First-principles data

formula; symmetry; case; theory; calculated SOC-corrected band gap [eV]
AgAl2AsSe2; I-4m2; temperature: 300, carriers: holes, doping: 19; derived from HSE06 and from r²SCAN's bands with HSE06's correction to the gap (with spin-orbit coupling); 1.84